We ran r2SCAN+rVV10 on ScSiTe$_{3}$ [P$\bar{3}$1m] and found that its calculated electronic band gap is 0.82 eV.
When AsOCl [P2$_{1}$] is calculated with HSE06, the calculated electronic band gap is 3.87 eV.
When sodium antimonide (Na$_{5}$Sb$_{2}$) [R$\bar{3}$m] is calculated with r2SCAN, the formation energy from the elements is -0.49 eV/atom.
We ran PBE on TlSe-type InGaTe$_{2}$ (compare: elements) and found that its E$_{g}$ (PBE) is 0.00 eV.
We ran HSE06 on CuMo3Te3I [P-1] and found that its calculated electronic band gap is 1.36 eV.
When potassium lanthanum telluride (KLaTe$_{2}$) [R$\bar{3}$m] is calculated with r2SCAN+rVV10, the ρ$_{calc}$ is 4.69 g/cm^3, the signed distance to the hull of all other phases (positive above) is -90 meV/atom and the cohesive energy per atom is 4.28 eV/atom.
We ran r2SCAN on lithium calcium tin nitride (LiCaSnN) [I4mm] and found that its formation energy from the elements is -0.68 eV/atom.
When CaMg4Pd [Cmcm] is calculated with r2SCAN, from the optical spectrum, the plasma frequency of the Drude term is 5.27 eV.
We ran phonons alone in r2SCAN, at 300 K on scandium indium hydride (Sc$_{2}$InH$_{2}$) [I4/mmm] and found that its electron λ$_{mfp}$ (300 K, r2SCAN) is 9.7 nm.
When sodium lutetium molybdenum oxide (Na$_{5}$LuMo$_{4}$O$_{16}$) [I4$_{1}$/a] is calculated with r2SCAN, the clamped-ion dielectric permittivity ε(∞) is 3.17, the lowest optical phonon frequency ω$_{opt}$(Γ) is 68 cm⁻¹ and the wavenumber of the highest vibrational mode at the Brillouin zone center with TO–LO splitting is 950 cm⁻¹.
We ran HSE06 on CuSiB$_{6}$ [Cmce] and found that its calculated min. direct gap is 1.97 eV.
We ran PBEsol on Zr$_{2}$BS [P6$_{3}$/mmc] and found that its smallest principal value of the phonon-limited resistivity tensor at 300 K is 23.98 μΩ·cm, its ratio of the resistivity along the least conductive direction to that along the most conductive is 3.72, its electron-phonon resistivity at 77 K in the Ziman approximation is 3.11 μΩ·cm, its phonon-limited temperature coefficient of resistivity α (300 K) is 0.42 % per K, its Drude transport lifetime τ$_{tr}$ at T = 300 K is 9.7 fs and its DFT-PBEsol intraband plasma frequency is 4.00 eV.
When intermetallic Li$_{3}$Al$_{2}$ [R$\bar{3}$m] is calculated with r2SCAN, the smallest principal value of the phonon-limited resistivity tensor at 300 K is 9.79 μΩ·cm, the ratio of the resistivity along the least conductive direction to that along the most conductive is 1.26, the r2SCAN electron-phonon resistivity at 77 K in the Ziman approximation is 1.03 μΩ·cm, the r2SCAN phonon-limited TCR at 300 K is 0.405 % per K, the Drude momentum relaxation time at T = 300 K calculated with r²SCAN is 16.3 fs and the Drude plasma frequency calculated with r2SCAN is 5.35 eV.
We ran r2SCAN+D4 on AlTeBr3Cl4 [P3] and found that its ρ$_{calc}$ is 2.91 g/cm^3 and its signed distance to the hull of all other phases (positive above) is 44 meV/atom.
When RbKTeSe$_{2}$ [Cm] is calculated with HSE06, the calculated electronic band gap is 1.65 eV.
We ran r2SCAN on LaCuSi3 [I4mm] and found that its ρ$_{calc}$ is 5.36 g/cm^3, its signed distance to the hull of all other phases (positive above) is 112 meV/atom, its cohesive energy per atom is 4.78 eV/atom and its Fermi-level density of states is 0.39 per eV per atom.
We ran r2SCAN on LiSrIBr$_{2}$ [P6$_{3}$/mmc] and found that its ρ$_{calc}$ is 3.75 g/cm^3, its signed distance to the hull of all other phases (positive above) is 41 meV/atom and its cohesive energy per atom is 3.43 eV/atom.
We ran r2SCAN+rVV10 on cesium magnesium manganese bromide (Cs$_{2}$MgMnBr$_{6}$) [Fm$\bar{3}$m] and found that its maximum on-site magnetic moment is 4.49 μB, its magnetic polarization J is 0.00 T and its energy of the lowest non-ferromagnetic order relative to the ferromagnetic state is -6 meV per magnetic atom.
When Cs2SnH2Br4 [C2/m] is calculated with r2SCAN, the net magnetization is 0.00 μB per atom.
When lanthanum aluminum germanide (LaAlGe) [I4$_{1}$md] is calculated with r2SCAN, the ρ$_{calc}$ is 5.61 g/cm^3, the signed distance to the hull of all other phases (positive above) is -66 meV/atom, the cohesive energy per atom is 4.61 eV/atom and the Fermi-level density of states is 0.11 per eV per atom.
We ran PBE against the same mixture on actinium nickel antimonide (AcNiSb) [P6$_{3}$/mmc] (compare: mixture) and found that its ΔE$_{PBE}$ vs. competing-phase mixture is 6 meV/atom.
We ran r2SCAN on thorium nitride (ThN$_{6}$) [P6$_{3}$/m] and found that its formation energy from the elements is -0.18 eV/atom.
When radium lead chloride (RaPb$_{2}$Cl$_{6}$) [P$\bar{3}$m1] is calculated with DD-r2SCANH with spin-orbit coupling, the difference between the lowest direct and fundamental band gaps (E$_{dir}$ − E$_{g}$) in DD-r2SCANH is 0.22 eV.
When intermetallic CaMgIn [P$\bar{6}$2m] is calculated with r2SCAN, for the best-conducting or the mean polarisation, the energy ħω_pl of the lowest plasma resonance (highest-conductivity or mean polarisation) is 11.09 eV.